## bare TiN(100), reaction Ru(tmm)(CO)3 → Ru(tmm)(CO)2* + CO* (Ru(tmm)(CO)3 = tricarbonyl(trimethylenemethane)ruthenium) at a full inhibitor layer of acetylacetone (enol) (bound by Hacac → C5H7O2* + ½ H2; 3.4 per nm²), 1.78 nm² cell, gas at 10 Pa
transition-state theory on optB88-vdW//r2SCAN+rVV10 results
remark: not checked against measurements; from a constrained structure, not a true saddle; with estimated vibrations
log10 γ (γ = reaction probability per collision) at 250 °C: -33.6

## model SiOCH: methylated a-SiO$_{2}$, 2.8 Si-CH$_{3}$ nm⁻², 1.4 OH nm⁻², reaction [C4H9O3P]H* + HfCl4 → [C4H9O3P]HfCl3* + HCl at a full inhibitor layer of butylphosphonic acid (bound by BuPO3H2 + OH* → PC4H10O3* + H2O; 0.7 per nm²), A = 1.45 nm², P = 10 Pa
transition-state theory on optB88-vdW//r2SCAN+rVV10 results
remark: not checked against measurements; no saddle was found; one patch of a glass that a learned potential made; the products lie above the transition state; the slab may have a lower form; with estimated vibrations
log10 γ (γ = reaction probability per collision) at 250 °C: 0.0

## gas-phase ligand-exchange reaction SiH$_{2}$Cl$_{2}$ + AlI$_{3}$ → SiHCl$_{2}$I + AlHI$_{2}$
transition-state theory with Eckart tunneling on ωB97M-V//ωB97X-D3(BJ) results
remark: not checked against measurements
high-pressure-limit log₁₀(reaction efficiency per collision) at 100 °C: -16.6
high-pressure-limit log₁₀(reaction efficiency per collision) at 200 °C: -14.4
high-pressure-limit log₁₀(reaction efficiency per collision) at 300 °C: -12.9
high-pressure-limit log₁₀(reaction efficiency per collision) at 400 °C: -11.9

## gas-phase oxidative addition Rh(C2H4)2(acac) + NH3 → RhH(C2H4)2(acac)(NH2), acac: acetylacetonate
transition-state theory with Eckart tunneling on ωB97M-V//ωB97X-D3(BJ) results
remark: this method missed its lab check on rates; may be far slower at low pressure
high-pressure-limit log₁₀(reaction efficiency per collision) at 100 °C: -26.2
high-pressure-limit log₁₀(reaction efficiency per collision) at 200 °C: -21.5
high-pressure-limit log₁₀(reaction efficiency per collision) at 300 °C: -18.4
high-pressure-limit log₁₀(reaction efficiency per collision) at 400 °C: -16.2

## amorphous HfO2 with 6.7 OH per nm², reaction O-[C4H12NSi]* + HfCp(OMe)3 → O-Hf(C5H5)(OMe)2* + [C4H12NSi]OMe (HfCp(OMe)3 = (cyclopentadienyl)trimethoxohafnium) at a full inhibitor layer of bis(dimethylamino)dimethylsilane (bound by SiMe2(NMe2)2 + H* → SiC4H12N* + C2H7N; 1.7 per nm²), 1.19 nm² cell, gas at 10 Pa
transition-state theory on HSE06-D3(BJ)//r2SCAN+rVV10 results
remark: not checked against measurements; no saddle was found; one patch of a glass that a learned potential made; the products lie above the transition state; with estimated vibrations
log10 γ (γ = reaction probability per collision) at 250 °C: -11.3

## bare C54-TiSi2(001), reaction RuCpEt(CO)2 → C9H9O2Ru* + H* (by C-H scission; RuCpEt(CO)2 = dicarbonyl(cyclopentadienyl)(ethyl)ruthenium), 1.57 nm² cell, gas at 10 Pa
transition-state theory on optB88-vdW//r2SCAN+rVV10 results
remark: r2SCAN+rVV10 missed its lab check on sticking probabilities; the slab has a lower form; with estimated vibrations
log10 γ (γ = reaction probability per collision) at 250 °C: 0.0

## gas-phase ligand-exchange reaction MoCl$_{5}$ + BH$_{3}$ → MoHCl$_{4}$ + BH$_{2}$Cl
transition-state theory with Eckart tunneling on ωB97M-V//ωB97X-D3(BJ) results
remark: not checked against measurements; in ωB97M-V at 300 °C it's limited by collisions, so only an upper bound; overstated, as the saddle lies below the reactants
high-pressure-limit log₁₀(reaction efficiency per collision) at 100 °C: 0.0
high-pressure-limit log₁₀(reaction efficiency per collision) at 200 °C: 0.0
high-pressure-limit log₁₀(reaction efficiency per collision) at 300 °C: -0.1
high-pressure-limit log₁₀(reaction efficiency per collision) at 400 °C: -0.2

## bare W(110), reaction [CH3O3S]* + MoCl5 → Cl* + [CH3O3S]MoCl4* at a full inhibitor layer of methanesulfonic acid (bound by MeSO3H → CH3SO3* + ½ H2; 6.1 per nm²), 1.48 nm² cell, gas at 10 Pa
transition-state theory on optB88-vdW//r2SCAN+rVV10 results
remark: not checked against measurements; each molecule is taken to wait as the bound ion; from a constrained structure, not a true saddle; with estimated vibrations
log10 γ (γ = reaction probability per collision) at 400 °C: -27.0

## Mo(110) (clean surface), reaction Mo(C6H6)2 → C12H11Mo* + H* (by C-H scission) at a full inhibitor layer of acetic acid (bound by AcOH → C2H3O* + O* + ½ H2; 3.9 per nm²), less one molecule per cell,, A = 1.54 nm², P = 10 Pa
transition-state theory on rev-vdW-DF2//r2SCAN+rVV10 results
remark: not checked against measurements; a spectator ligand has slipped on or left its metal; a structure isn't fully relaxed; an unconfirmed saddle; the inhibitors move aside, over an unknown barrier; with estimated vibrations
log10 γ (γ = reaction probability per collision) at 250 °C: 0.0

## a-Si$_{3}$N$_{4}$ surface bearing 4.3 NH$_{2}$ groups and 4.3 NH groups per nm², reaction [C5H7O2]* + Ru(chd)(CO)3 → [C5H7O2]Ru(chd)(CO)2* + CO (Ru(chd)(CO)3 = tricarbonyl(1,3-cyclohexadiene)ruthenium) at a full inhibitor layer of acetylacetone (enol) (bound by Hacac + NH2* → C5H7O2* + NH3; 3.4 per nm²), A = 1.16 nm², P = 10 Pa
transition-state theory on r2SCAN+rVV10 results
remark: not checked against measurements; its edge-sharing tetrahedra may be unusually reactive; no saddle was found; one patch of a glass that a learned potential made; the products lie above the transition state; the slab has a lower form; with estimated vibrations
log10 γ (γ = reaction probability per collision) at 250 °C: -11.5

## the gas-phase reaction HfI4 + Si(OSiH3)3 → HfI3 + SiI(OSiH3)3, second reactant: a molecular model of an E′ centre, which is a threefold Si with an unpaired electron; surface modeled: silica
transition-state theory with Eckart tunneling on ωB97M-V//ωB97X-D3(BJ) results
remark: not checked against measurements; another of the model's groups binds in the highest saddle, which may lie too low; overstated, as the saddle lies below the reactants; strong spin-orbit coupling is left out
high-pressure-limit log₁₀(reaction efficiency per collision) at 100 °C: -5.8
high-pressure-limit log₁₀(reaction efficiency per collision) at 200 °C: -6.1
high-pressure-limit log₁₀(reaction efficiency per collision) at 300 °C: -6.2
high-pressure-limit log₁₀(reaction efficiency per collision) at 400 °C: -6.2

## the gas-phase oxidative addition Pt(CH2CHCH2)2 + HI → PtH(CH2CHCH2)2I
transition-state theory with Eckart tunneling on ωB97M-V//ωB97X-D3(BJ) results
remark: this method missed its lab check on rates; may be far slower at low pressure
high-pressure-limit log₁₀(reaction efficiency per collision) at 100 °C: -8.1
high-pressure-limit log₁₀(reaction efficiency per collision) at 200 °C: -7.3
high-pressure-limit log₁₀(reaction efficiency per collision) at 300 °C: -6.7
high-pressure-limit log₁₀(reaction efficiency per collision) at 400 °C: -6.2

## disordered RuO$_{2}$ layer on Ru(0001), with 3.8 OH per nm² (a model of ruthenium's native oxide), reaction OH* + aniline → NHPh* + H2O, A = 1.57 nm², P = 10 Pa
transition-state theory on r2SCAN+rVV10 results
remark: this method missed its lab check on sticking probabilities; a lower path may exist; no saddle was found; one patch of a glass that a learned potential made
log10 γ (γ = reaction probability per collision) at 250 °C: -0.7

## amorphous Al2O3 with 7.2 OH per nm², reaction [C2H3O2]* + Ru(EtCp)2 → EtCp* + [C2H3O2]Ru(EtCp)* (Ru(EtCp)2 = bis(ethylcyclopentadienyl)ruthenium) at a full inhibitor layer of acetic acid (bound by AcOH + OH* → C2H3O2* + H2O; 5.4 per nm²), 1.11 nm² cell, gas at 10 Pa
transition-state theory on rev-vdW-DF2//r2SCAN+rVV10 results
remark: not checked against measurements; from a constrained structure, not a true saddle; one patch of a glass that a learned potential made; the reference layer relaxed to a lower form; the slab has a lower form; with estimated vibrations
log10 γ (γ = reaction probability per collision) at 250 °C: -50.2

## the gas-phase protolysis Pt(CH3)2(cod) + HI → Pt(CH3)(cod)I + CH4, cod: 1,5-cyclooctadiene
transition-state theory with Eckart tunneling on ωB97M-V//ωB97X-D3(BJ) results
remark: this method missed its lab check on rates
high-pressure-limit log₁₀(reaction efficiency per collision) at 100 °C: -8.1
high-pressure-limit log₁₀(reaction efficiency per collision) at 200 °C: -7.4
high-pressure-limit log₁₀(reaction efficiency per collision) at 300 °C: -6.9
high-pressure-limit log₁₀(reaction efficiency per collision) at 400 °C: -6.6

## gas-phase reaction of CuI with H$_{2}$ giving the oxidative-addition product CuH$_{2}$I
transition-state theory with Eckart tunneling on ωB97M-V//ωB97X-D3(BJ) results
remark: this method missed its lab check on rates; needs a change of spin, so may be far slower; may be far slower at low pressure; a path in another spin may be far faster
log_10 P$_{r}$ (reaction probability per collision, triplet path, HPL, 100 °C): -47.3
log_10 P$_{r}$ (reaction probability per collision, triplet path, HPL, 200 °C): -37.7
log_10 P$_{r}$ (reaction probability per collision, triplet path, HPL, 300 °C): -31.3
log_10 P$_{r}$ (reaction probability per collision, triplet path, HPL, 400 °C): -26.9

## amorphous Ta$_{2}$O$_{5}$ surface with an OH density of 4.7 nm⁻², reaction O-H* + Hf(NMe2)4 → O-Hf(NMe2)3* + HNMe2 (Hf(NMe2)4 = tetrakis(dimethylamido)hafnium) at a full inhibitor layer of butanethiol (bound by BuSH + OH* → C4H9S* + H2O; 3.1 per nm²), less one molecule per cell,, A = 1.27 nm², P = 10 Pa
transition-state theory on ωB97M-V//r2SCAN+rVV10 results
remark: not checked against measurements; an upper limit; one patch of a glass that a learned potential made; the slab has a lower form; with estimated vibrations
log10 γ (γ = reaction probability per collision) at 250 °C: 0.0

## gas-phase abstraction from Si$_{2}$H$_{6}$ by atomic hydrogen to form SiH$_{3}$SiH$_{2}$ and H$_{2}$
transition-state theory with Eckart tunneling on ωB97M-V//ωB97X-D3(BJ) results
high-pressure-limit log₁₀(reaction efficiency per collision) at 100 °C: -3.0
high-pressure-limit log₁₀(reaction efficiency per collision) at 200 °C: -2.6
high-pressure-limit log₁₀(reaction efficiency per collision) at 300 °C: -2.3
high-pressure-limit log₁₀(reaction efficiency per collision) at 400 °C: -2.1

## gas-phase reaction Si(CH3)2(N(CH3)2)2 + Si(OH)2(OSiH3)2 → Si(CH3)2(N(CH3)2)(OSi(OH)(OSiH3)2) + HN(CH3)2, second reactant: a molecular model of a geminal silanol; surface modeled: silica
transition-state theory with Eckart tunneling on ωB97M-V//ωB97X-D3(BJ) results
remark: not checked against measurements; part of the path wasn't followed, so the barrier may be higher
high-pressure-limit log₁₀(reaction efficiency per collision) at 100 °C: -11.8
high-pressure-limit log₁₀(reaction efficiency per collision) at 200 °C: -11.1
high-pressure-limit log₁₀(reaction efficiency per collision) at 300 °C: -10.7
high-pressure-limit log₁₀(reaction efficiency per collision) at 400 °C: -10.3

## gas-phase silylation reaction SiCl(CH$_{3}$)$_{3}$ + Si$_{2}$H$_{6}$ → CH$_{3}$SiCl(CH$_{3}$)SiH$_{3}$ + SiH$_{3}$CH$_{3}$
transition-state theory with Eckart tunneling on ωB97M-V//ωB97X-D3(BJ) results
remark: not checked against measurements
high-pressure-limit log₁₀(reaction efficiency per collision) at 100 °C: -53.4
high-pressure-limit log₁₀(reaction efficiency per collision) at 200 °C: -43.4
high-pressure-limit log₁₀(reaction efficiency per collision) at 300 °C: -36.9
high-pressure-limit log₁₀(reaction efficiency per collision) at 400 °C: -32.3

## the gas-phase reaction Hf(CH3O)(MeCp)2(CH3) + C6H5OH → Hf(OC6H5)(CH3O)(MeCp)2 + CH4, second reactant: a molecular model of a phenolic hydroxyl; surface modeled: an oxidised carbon mask, or a resist
transition-state theory with Eckart tunneling on ωB97M-V//ωB97X-D3(BJ) results
remark: not checked against measurements
high-pressure-limit log₁₀(reaction efficiency per collision) at 100 °C: -10.9
high-pressure-limit log₁₀(reaction efficiency per collision) at 200 °C: -10.2
high-pressure-limit log₁₀(reaction efficiency per collision) at 300 °C: -9.7
high-pressure-limit log₁₀(reaction efficiency per collision) at 400 °C: -9.3

## bare cubic TaN(100), distorted, reaction BuPO3H2 → O2P(OH)Bu* + H* (by O-H scission, with the H going to the surface's N; BuPO3H2 = butylphosphonic acid), A = 1.54 nm², P = 10 Pa
transition-state theory on r2SCAN+rVV10 results
remark: this method missed its lab check on sticking probabilities; a structure isn't fully relaxed; an upper limit; no saddle was found; the ideal slab's distortion is peculiar to this cell
log10 γ (γ = reaction probability per collision) at 250 °C: 0.0

## the gas-phase ligand exchange MoHCp(CO)3 + AlH3 → MoH2(CO)3 + AlH2Cp
transition-state theory with Eckart tunneling on ωB97M-V//ωB97X-D3(BJ) results
remark: not checked against measurements; in ωB97M-V at 300 °C it's limited by the products' separation, so only an upper bound; a species has a lower, rearranged form
high-pressure-limit log₁₀(reaction efficiency per collision) at 100 °C: -32.3
high-pressure-limit log₁₀(reaction efficiency per collision) at 200 °C: -24.9
high-pressure-limit log₁₀(reaction efficiency per collision) at 300 °C: -20.1
high-pressure-limit log₁₀(reaction efficiency per collision) at 400 °C: -16.8

## gas-phase oxygen atom transfer (OAT) reaction of WOCl$_{4}$ with CO forming WCl$_{4}$ and CO$_{2}$
transition-state theory with Eckart tunneling on ωB97M-V//ωB97X-D3(BJ) results
remark: this method missed its lab check on rates; part of the path wasn't followed, so the barrier may be higher; needs a change of spin, so may be far slower; a far lower saddle may exist; strong spin-orbit coupling is left out
log₁₀ reaction probability per collision (100 °C, singlet surface, high-pressure limit): -28.2
log₁₀ reaction probability per collision (200 °C, singlet surface, high-pressure limit): -23.2
log₁₀ reaction probability per collision (300 °C, singlet surface, high-pressure limit): -19.9
log₁₀ reaction probability per collision (400 °C, singlet surface, high-pressure limit): -17.6